Simulation summary

Within the study of adsorption in BEEF-vdW (on RPBE's structures), the (10-1) surface of monoclinic Cu6ZnAl3 (P21/m) (slab: large) is found to have a BEEF-vdW ensemble spread of the S* binding energy of 0.16 eV. Sb incorporated on the Se sublattice in monoclinic Mg2Cd2TeSe3 (C2) was studied in the study of a defect (r2SCAN+rVV10, along one configuration coordinate), where its defect emission linewidth (FWHM) at room temperature equals 0.34 eV and its total Huang-Rhys (HR) factor of the defect centre equals 16.6. TcAlGe (I4mm) was studied in r2SCAN, where its mean atomic volume equals 14 Å^3/atom. Within r2SCANh, monoclinic Ga24ZrSi7C8N24 (Cm) is found to have a formation energy of -0.6 eV/atom. hexagonal Zr2ZnN (P63/mmc) was studied in r2SCAN (remark: with most of the surface rearranged), where its average surface energy γ_avg of the Wulff particle equals 1.605 J m⁻², its Wulff area ratio A_{hkl}/A_total for the dominant form equals 33 %, its equilibrium morphology flatness equals 1, its elongation ratio of the Wulff shape equals 1.25, its Wulff shape sphericity Ψ equals 0.94 and its energy of formation for a particle 5 nanometres in size equals -0.855 eV/atom. monoclinic Mg7Zn16BiAs16 (C2/m) was studied in B3LYP, where its net spin moment equals 0.0 μB/atom. UMg16Al12 (I-43m) was studied in r2SCAN (remark: the magnetic order is undecided), where its max. atomic moment equals 2.49 Bohr magnetons, its magnetization equals 0.06 T and its spin polarization ratio at the Fermi energy (absolute value) equals 6 %. triclinic Ba7Sr8Ca(O2)16 (P1) was studied in r2SCAN0, where its formation energy equals -2.0 eV/atom. Within BEEF-vdW, on RPBE's structures, the (001) surface of tetragonal HfTa4C5 (I4/m) (slab: large) is found to have an O adsorption energy (BEEF-vdW) of -0.38 eV. The (151) surface of orthorhombic Sc3MgIn (Cmcm) was studied in r2SCAN, where its workfunction equals 3.8 eV. The (11-26) surface of trigonal Zr9O2N4 (P-3c1) was studied in PBEsol, where its workfunction equals 3.0 eV. The (31-1) surface of MgHf3N4 (C2/m) was studied in r2SCAN, where its E_surf equals 1.6 J m⁻². triclinic Sr4Sn11IrO16 (P1) was studied in HSE06, where its calculated smallest direct gap equals 1.90 eV. hexagonal LuInO3 (P63cm) was studied in HSE06, where its electron complexity factor (HSE06) equals 1, its HSE06 electron effective mass along the lightest direction equals 0.37 m_e, its maximum eigenvalue of the electron effective mass tensor at the HSE06 level equals 0.38 m_e, its minimum vertical separation between the two lowest conduction bands near the CBM (HSE06) equals 1.05 eV, its assured Fermi surface complexity factor for electrons from HSE06 equals 1 and its assured HSE06 electron DOS effective mass equals 0.36 m_e. A single copper impurity atom in trigonal Ti9C2N4 (P-3c1) was studied in r2SCAN, where its Cu solution energy E_sol equals 1.80 eV, its E_sol(Cu) at the solubility limit equals 1.83 eV, its ΔV_rel(Cu) equals 11.5 Å^3 and its solution enthalpy difference (at saturation minus from the element) equals 0.02 eV. Within r2SCAN, the (0001) surface of Th2Zn17-type Sm2Fe15Al2 is found to have an E_surf of 1.9 J m⁻². monoclinic CsSbSe2 (P21/c) was studied in the study of doping limits (r2SCAN+rVV10, against HSE06's band edges), where its upper limit of the Fermi level under n-type doping, measured down from the CBM equals 0.30 eV. The (110) surface of Rb3Mg2Br7 (I4/mmm) was studied in r2SCAN+rVV10, where its E_surf equals 0.3 J m⁻². tetragonal Nb3S2 (I4/mmm) was studied in optB86b-vdW, where its formation energy equals -0.8 eV/atom. perovskite YTiO3 (Pnma) was studied in r2SCAN, where its shear elastic modulus equals 84 GPa and its modulus of elasticity in tension equals 219 GPa. stannite-type CuZn2GaSe4 was studied in HSE06, where its calculated smallest direct gap equals 1.85 eV and its calculated band gap including spin-orbit coupling equals 1.77 eV. monoclinic Ca3NdMn4O12 (Pm) was studied in r2SCAN, where its compression modulus equals 195 GPa. The (001) surface of tetragonal Ca2SbH (P4/nmm) (against: InP) was studied in HSE06, as a correction to r2SCAN+rVV10, where its HSE06 ionisation potential (IP) equals 3.31 eV and its electron affinity χ calculated with HSE06 equals 2.31 eV. Within r2SCAN, interstitial B in wadsleyite (Mg2SiO4) (Imma) (remark: with the framework broken) is found to have a binding energy of a single interstitial B atom of -5.16 eV. hexagonal CaIn2P2 (P63/mmc) was studied in HSE06, where its calculated smallest direct gap equals 1.29 eV, its calculated band gap including spin-orbit coupling equals 1.13 eV, its ρ_calc equals 4.45 g/cm³ and its formation energy with respect to competing phases equals -56 meV atom⁻¹. The (011) surface of orthorhombic K2P3 (Fddd) was studied in r2SCAN, where its valence band maximum below the vacuum level equals 3.1 eV. triclinic Ca3PtV12O32 (P1) was studied in HSE06, where its ρ_calc equals 3.78 g/cm³ and its formation energy with respect to competing phases equals 47 meV atom⁻¹. BaCu2SnSe4 (Ama2) was studied in r2SCAN+rVV10, where its formation energy equals -0.9 eV/atom. cubic Cd3ZnTe4 (P-43m) was studied in G0W0 with spin-orbit coupling, where its calculated bandgap energy equals 1.6 eV. monoclinic CsV4S8 (C2) was studied in r2SCAN, where its mean atomic volume equals 26 Å^3/atom. Within r2SCAN, La2Rh4SnSb3 (P4mm) (remark: the magnetic order is undecided) is found to have a net spin moment of 0.1 μB/atom. rhombohedral In2TeSe (R3m) was studied in HSE06, where its calculated bandgap energy equals 0.8 eV.